Within rev-vdW-DF2, Ir(Me-amd)(CO)2 adsorbed on Ir(111) precovered with 23.0 B per nm² (1.61 nm² cell, Me-amd: N,N'-dimethylacetamidinate) (remark: the layer has a lower arrangement that the search missed; the search may have missed a lower arrangement of the layer) is found to have a maximum C-O bond length within the adsorbate of 1.16 angstrom.